- NbTiC (I41md, No. 109): HSE formation energy -0.68 eV atom⁻¹
- HfZrSe2Te2 (C2/m): r²SCAN+D3(BJ) formation energy -1.28 eV atom⁻¹
- InCuMgTeS2 (Cm, No. 8): GGA-PBEsol formation energy -0.65 eV atom⁻¹
- BeCd3S3Te (R3m, No. 160): PET-OMAD-S (machine-learned potential) formation energy -0.59 eV atom⁻¹
- RuMoV2 (Fm-3m, No. 225): SG4 formation energy -0.26 eV atom⁻¹
- Sn2NbSr3O9 (P-3m1, No. 164): AM05 formation energy -2.42 eV atom⁻¹
- Ga2Al2Sb3P7 (Imm2): GGA-PBEsol formation energy -0.02 eV atom⁻¹
- Cu2HfY3 (P4/mmm, No. 123): r²SCAN formation energy -0.08 eV atom⁻¹
- In5PAs4 (I-4, No. 82): PET-OMAD-S (machine-learned potential) formation energy -0.20 eV atom⁻¹
- Pb4SrSe5 (Immm, No. 71): LDA formation energy -0.86 eV atom⁻¹
- Pt4NbTa3 (Fmm2, No. 42): GGA-PBEsol formation energy -0.66 eV atom⁻¹
- In3GaBi4 (I-42m): PET-OMAD-S (machine-learned potential) formation energy 0.05 eV atom⁻¹
- RuCoW (Imm2, No. 44): r²SCAN formation energy 0.14 eV atom⁻¹
- Ni2BaSi2 (C2/m, No. 12): GGA-PBEsol formation energy -0.60 eV atom⁻¹
- GaAg3Mg4 (P4/mmm, No. 123): r²SCAN+SOC formation energy -0.19 eV atom⁻¹
- LaBiSc2O6 (R3): r²SCAN+D3(BJ)-ATM formation energy -3.22 eV atom⁻¹
- Bi3SbSe2Te4 (R3m, No. 160): vdW-DF3-opt1 (remark: doubtful: it includes the strain energy of another functional's geometry) formation energy -0.23 eV atom⁻¹
- NiIrW6 (Pm-3, No. 200): SCAN formation energy 0.03 eV atom⁻¹
- Ni3Na2Se4 (Fmmm, No. 69): HSE formation energy -0.74 eV atom⁻¹
- SnAg2MgSe4 (I-42m, No. 121): vdW-DF (remark: doubtful: it includes the strain energy of another functional's geometry) formation energy -0.45 eV atom⁻¹
- Pt3Fe2Mn (P2/m, No. 10): PET-OMat-S (machine-learned potential) (remark: not the ground state) formation energy -0.27 eV atom⁻¹
- TaZnF6 (P312, No. 149): r²SCAN (remark: doubtful: a missing or small moment may come from starting with too little spin, or none) formation energy -2.92 eV atom⁻¹
- In2Ga2BAs5 (I-4m2): WC formation energy -0.06 eV atom⁻¹
- Li2LaAlTe4 (P2/m): AM05 formation energy -0.93 eV atom⁻¹
- SnPdScMg (F-43m, No. 216): GGA-PBEsol formation energy -0.63 eV atom⁻¹
- K2I3Br (C2/m): PET-OMAD-S (machine-learned potential) formation energy -1.10 eV atom⁻¹
- Al5WTi2 (Pmmm, No. 47): MACE-MPA-0 (machine-learned potential) formation energy -0.32 eV atom⁻¹
- PtTeO4 (I-4, No. 82): WC (remark: doubtful: it includes the strain energy of another functional's geometry) formation energy -0.41 eV atom⁻¹
- PtMo3NbTa3 (Pmmm, No. 47): GGA-PBEsol formation energy -0.28 eV atom⁻¹
- Y2OS2 (Ibam, No. 72): r²SCAN+D3(BJ) (remark: doubtful: it includes the strain energy of another functional's geometry) formation energy -3.01 eV atom⁻¹
- Pd2Nb (Immm, No. 71): r²SCAN formation energy -0.44 eV atom⁻¹
- Al2TaNbO8 (Immm): LDA formation energy -3.19 eV atom⁻¹